Computed values

1. AlAs (F-43m) with C on 3.12% of the As sites (6.8×10²⁰ cm⁻³), periodic array of neutral dopants, at the undoped r2SCAN lattice, no spin-orbit coupling: r²SCAN (remark: not checked against measurements) number of free holes per dopant atom 1
2. uncovered Ge(100)-p(2×2) with buckled surface dimers, reaction SiH3* → SiH2* + H* (further dissociation; following SiH3(NiPr2) → SiH3* + NiPr2*; the grafted Si is bonded to one Ge of the surface), 1.28 nm² cell: transition-state theory on r2SCAN+rVV10 (remark: not checked against measurements; a lower path may exist; a spin crossing wasn't calculated; a structure isn't fully relaxed) log k (base 10, s⁻¹), 100 °C -3.9, log k (base 10, s⁻¹), 200 °C -0.3, log k (base 10, s⁻¹), 300 °C 2.1, log k (base 10, s⁻¹), 400 °C 3.7
3. one N2 molecule on freestanding 1H-MoS2 monolayer with a Mo-centred vacancy complex that removes all six bonded S, at the transition state for passing through: rev-vdW-DF2 on r2SCAN+rVV10 geometries (remark: the gas bonds to the opening on its way, and may stay there; the molecule can also react with the sheet) total magnetic moment 4 μ_B
4. ordered Hf0.5Zr0.5O2 [Pc], H interstitial defect complexed with Y at the Zr position (H_{i}–Y_{Zr}), an ordered alloy, in its lowest form at each charge: r²SCAN (remark: not checked against measurements) relaxation volume ΔV_rel of the 0 charge state 7.5 Å^3, rate of change of formation energy with (001) in-plane biaxial tensile strain at charge 0 -122 meV/%, slope of defect formation energy vs. axial tensile strain, uniaxial stress in the [100] direction, q = 0 -34 meV/%
5. vitreous LaAlO3, reaction La-O + H2 → La-H + H-O of one molecule with one La-O bond, at one 2.22 Å bond picked for a low product, with the attacked La bonded to 6 O, and the leaving O to 3 La at angles of 118° and 127° to the bond, at the transition state: r2SCAN+rVV10 (remark: a learned potential made the glass; the attacked bond doesn't fully break) imaginary wavenumber ν̃‡ with the spectator glass atoms fixed 670 cm^-1, distance of the departing oxygen atom from the attacked lanthanum atom 2.34 Å, d(La–H) between the attacked atom and the attacking atom from the molecule 2.49 Å, distance between the attacking H of the molecule and the transferred H 0.97 Å, separation between the departing oxygen and the hydrogen being transferred 1.28 Å
6. densified SiO2 glass, reaction Si-O + H2 → Si-H + H-O of one molecule with one Si-O bond, at one 1.63 Å bond picked as typical, with the attacked Si bonded to 4 O, and the leaving O to 2 Si at an angle of 131° to the bond: r2SCAN+rVV10 (remark: the glass is a bond-switching model; a higher saddle may lie on the way) ZPE correction to the TS energy (relative to the gas-phase molecule and the empty glass) 0.14 eV
7. gas-phase reaction Ga(C2H5)3 + CH3SH → Ga(C2H5)2(CH3S) + C2H6: ωB97X-D3(BJ) molar activation entropy from infinitely separated reactants along the singlet reaction path at 1 bar and 298 K -178.7 J/(mol K), ZPVE term in the enthalpy barrier for the singlet channel with respect to infinitely separated reactants 2.0 kJ mol⁻¹
8. amorphous mixed oxide of indium, gallium and zinc in the atomic proportions 3:1:1, O atom (neighbours Zn at 2.01 Å (which has 5 O), Zn at 2.07 Å (4 O), In at 2.11 Å (5 O), Zn at 2.13 Å (5 O)), defect-free, quenched sample 8, 1 eV broadening, energy scale calibrated to ZnO's measured peak: r2SCAN with half a core hole (remark: such values missed their lab check; a learned potential made the glass) O K-edge XANES onset energy at σ = 0.25 Mb 531.57 eV, intensity-weighted mean energy of the O K-edge absorption (528–548 eV) 538.74 eV, 1st peak energy in O K-XANES (of 4 peaks) 534.5 eV, O K-edge NEXAFS peak energy (2nd peak out of 4) 538.5 eV, energy of the 3rd of 4 absorption maxima at the oxygen K edge 543.8 eV, O K-edge XAS peak position (4th of 4 peaks) 546.2 eV